Computed values

Crystal, Space group, Theory, Result
Na2Mo2O7, C2/m, QSGW with the vertex, vertex-corrected QSGW band gap 6.92 eV; minimum direct band gap from QSGW with vertex corrections 7.05 eV
PdSO4, "C2/c, monoclinic", r²SCAN, heat of formation -1.06 eV per atom
Be4TeO7, "F-43m, cubic", r²SCAN, computed E_gap 2.39 eV
Mg2Cr8Pd9Pt4Cu, P4/mmm, r2SCANh, atomic volume 14.6 Å³/atom